the magnesium niobium iron phosphide MgNbFe2P2 (P4/nmm, No. 129) (double counting: fixed, bands: r2scan, kelvin: 600) was studied in r²SCAN+DMFT at 600 K with a fixed double counting, paramagnetic, where its paramagnetic DMFT band gap equals 0.0 eV, its max. long-lived local moment m_z (DMFT, PM phase) equals 0.83 Bohr magnetons and its largest DMFT instantaneous local moment m_inst along the spin quantisation axis equals 1.89 Bohr magnetons.